Computed values

an O vacancy holding one H in amorphous In-Ga oxide (In:Ga = 1:1), charge +1, with H bonded to Ga at 1.74 Å, Ga at 1.76 Å, and 2.65 Å from the nearest O by r2SCAN (remark: a learned potential made the glass; this method's wavenumbers just missed their lab check) -> harmonic ν_max of H 1351 cm-1, Bader charge on H -0.49 e
V_O containing one H in a-Ga2O3, charge: -1, H–Ga bonds: 1.59 Å and 1.93 Å, nearest O to H: 2.26 Å by r2SCAN (remark: a learned potential made the glass; this method's wavenumbers just missed their lab check) -> harmonic ν_max of H 1817 cm-1, Bader charge on H -0.47 e